[rev-vdW-DF2] SiH3I adsorbate on Mo3Si(110), Si-terminated (remark: some starts fell apart, so it may be short-lived): zero-point energy change on adsorption (ΔZPE) = 0 eV, Bader charge on the adsorbate (net) = -0.43 e, ΔΦ (after minus before adsorption) at one adsorbate per 1.35 nm² = 0.10 eV, harmonic ν_max of the adsorbate = 2141 1/cm
[rev-vdW-DF2] AlCpI2 adsorbed on Al-terminated γ-TiAl(110) (remark: some starts fell apart, so it may be short-lived): zero-point energy change on adsorption (ΔZPE) = -0.04 eV, Bader charge on the adsorbate (net) = -1.24 e, ΔΦ (after minus before adsorption) at one adsorbate per 1.37 nm² = 0.19 eV, harmonic ν_max of the adsorbate = 3133 1/cm
[rev-vdW-DF2] Al(Me-amd)I2 adsorbed on Al-terminated θ-CuAl2(001), Me-amd: N,N'-dimethylacetamidinate: zero-point energy change on adsorption (ΔZPE) = 0.01 eV, Bader charge on the adsorbate (net) = -1.83 e, ΔΦ (after minus before adsorption) at one adsorbate per 1.46 nm² = -0.23 eV, harmonic ν_max of the adsorbate = 3011 1/cm
[rev-vdW-DF2] SiH3CH2CHCH2 adsorbed on RhSi(011) (MnP type, b < a < c setting) with Si termination: zero-point energy change on adsorption (ΔZPE) = 0.01 eV, Bader charge on the adsorbate (net) = -1.13 e, ΔΦ (after minus before adsorption) at one adsorbate per 1.58 nm² = -0.28 eV, harmonic ν_max of the adsorbate = 2961 1/cm